First-principles data

Task: estimate the ωB97X-D3(BJ) result for the transition state of the gas-phase ligand exchange Pt(acac)2 + Al(CH3)2Cl → Pt(acac)Cl + Al(acac)(CH3)2 (singlet path, step 1 of 2; acac: acetylacetonate).
Answer: interatomic distance R(Pt-O) for the bond cleaved during the reaction 2.01 Å, Pt–O Mayer BO (bond cleaved in the reaction) 0.64, interatomic distance R(Al-Cl) for the bond cleaved during the reaction 2.21 Å, Al–Cl Mayer BO (bond cleaved in the reaction) 0.80, separation of the platinum and chlorine atoms between which the reaction forms a bond 2.73 Å and Mayer bond order of the new Pt–Cl bond made by the reaction 0.31